DFT results

DFT (PBE) run on α-quartz SiO2, (0001) plane strained biaxially by -1% finished: lowest zone-center optical phonon frequency (negative if imaginary) = 116.3 1/cm
WC run on GeSiO4 (space group I-4), -3% biaxial strain in the (001) plane finished: E_strain = 2.691 meV/atom, average of the two in-plane principal stresses (tension taken as positive) = -0.939 GPa